optB88-vdW//rev-vdW-DF2 predicts that the reaction Ir(Cp)* → Ir(cyclo[CCHCHCHCH])* + H* on Ir(111) (remark: the same calculation in rev-vdW-DF2 missed its lab check) has an activation energy from the adsorbed reactant of 1.51 eV. rev-vdW-DF2 gives the reaction Ru(PhEt)(chd)* → Ru(cyclo[CH2CHCHCHCHCH])(PhEt)* + H* on Ru(0001) precovered with 7.5 NH per nm² (1.59 nm² cell, PhEt: ethylbenzene, chd: 1,3-cyclohexadiene) (remark: this method missed its lab check on clean surfaces' barriers) an activation energy from the adsorbed reactant of 0.82 eV. rev-vdW-DF2 predicts that the H-transfer step from adsorbed CHCC to the Mo(111) surface, CHCC* → CCC* + H* (remark: this method missed its lab check) has an activation energy from the adsorbed reactant of 1.24 eV. rev-vdW-DF2 gives the reaction Rh(EtCp)(CO)2* → Rh(cyclo[C(CHCH3)CHCHCHCH])(CO)2* + H* on Rh(111) (remark: this method missed its lab check; it probably has a faster way to split) an activation energy from the adsorbed reactant of 0.53 eV and an apparent activation barrier, referenced to the gas-phase reactant of -2.84 eV. RPBE//rev-vdW-DF2 gives the reaction Ta(Cp)* → Ta* + (Cp)* on Al-terminated Al3Ta(110) an activation energy from the adsorbed reactant of 2.71 eV. rev-vdW-DF2 gives SiCl$_3$N(C(CH$_3$)(NCH$_3$))(CH$_3$)* → Me-amd* + SiCl$_3$* on the Ni/Si-terminated NiSi(111) surface (Me-amd: N,N'-dimethylacetamidinate) (remark: this method missed its lab check; a lower, chelated state may have been missed; only an estimate, as no saddle converged) an activation energy from the adsorbed reactant of 0.68 eV. r2SCAN+rVV10//rev-vdW-DF2 predicts that the elementary step Ta(NH$_2$)I$_4$* → Ta(NH)I$_4$* + H* on the N-terminated (10$\bar{1}$1) surface of ε-phase TaN (remark: the same calculation in rev-vdW-DF2 missed its lab check; the barrier may be far too high, as the path may not begin at the reactant's lowest pose) has an activation energy from the adsorbed reactant of 1.14 eV. optB88-vdW//rev-vdW-DF2 gives the reaction MoO2Br2* → MoOBr2* + O* on Si-terminated hexagonal MoSi2(10-11) (remark: the same calculation in rev-vdW-DF2 missed its lab check) an activation energy from the adsorbed reactant of 0.71 eV and an apparent activation barrier, referenced to the gas-phase reactant of -2.70 eV. RPBE//rev-vdW-DF2 predicts that the reaction Ti(C6H6)* → Ti(cyclo[CCHCHCHCHCH])* + H* on Si-terminated C49-TiSi2(021) (axes a < c < b) has an activation energy from the adsorbed reactant of 2.14 eV. r2SCAN+rVV10//rev-vdW-DF2 predicts that the reaction Co(CH2CHCH2)* → Co* + CH2CHCH2* on Al/Co-terminated CoAl(110) (remark: the same calculation in rev-vdW-DF2 missed its lab check; the energy of spin polarization is rev-vdW-DF2's; the program warned about an electronic state; the saddle has no imaginary mode on a rigid slab; may be too high, as its change with spin is borrowed; the slab's lower magnetic state isn't used) has an activation energy from the adsorbed reactant of 0.76 eV. RPBE//rev-vdW-DF2 gives BH$_2$OC(CH$_3$)(CHC(CH$_3$)(O))* → BHOC(CH$_3$)(CHC(CH$_3$)(O))* + H* on Ni(111) (remark: the reactant is unbound in this method, so this means little) an activation energy from the adsorbed reactant of 0.02 eV. rev-vdW-DF2 predicts that the reaction Si(CH3)2(N(CH3)2)* → N(CH3)2* + Si(CH3)2* on W(110) (remark: this method missed its lab check) has an activation energy from the adsorbed reactant of 0.68 eV. optB88-vdW//rev-vdW-DF2 predicts that SiClF$_3$_ads → SiF$_3$_ads + Cl_ads on silicon-terminated Mo$_3$Si(110) (remark: the same calculation in rev-vdW-DF2 missed its lab check) has an activation energy from the adsorbed reactant of 0.38 eV and an apparent activation barrier, referenced to the gas-phase reactant of 0.01 eV. rev-vdW-DF2 predicts that the reaction Mo((CH3)3CNH2)(NH2)* → Mo(NH2)* + (CH3)3CNH2* on Mo/N-terminated β-Mo2N(001) (remark: this method missed its lab check; an earlier saddle may be higher) has an activation energy from the adsorbed reactant of 0.89 eV. optB88-vdW//rev-vdW-DF2 gives the reaction Al(N(CH3)2)2(Cp)* → Al(N(CH3)2)(Cp)* + N(CH3)2* on Al-terminated γ-TiAl(110) (remark: the same calculation in rev-vdW-DF2 missed its lab check) an activation energy from the adsorbed reactant of 0.40 eV and an apparent activation barrier, referenced to the gas-phase reactant of -2.27 eV. optB88-vdW//rev-vdW-DF2 gives CH$_3$NH_ads → CH$_2$NH_ads + H_ads on silicon-terminated NbSi$_2$(10$\bar{1}$2) (remark: the same calculation in rev-vdW-DF2 missed its lab check) an activation energy from the adsorbed reactant of 1.45 eV. rev-vdW-DF2 gives Ti(HBr)(NH)Br$_3$(a) → Ti(NH)Br$_3$(a) + HBr(a), TiN(100), N/Ti termination (remark: this method missed its lab check; freeing the products takes more than this barrier; a reactant or product has no intact minimum) an activation energy from the adsorbed reactant of 0.09 eV.